Simulation summary

Calculations on the YCN (010) surface in C2/m, #12 (9.3 Å film) with PBEsol yield a surface energy of 1.30 J/m2.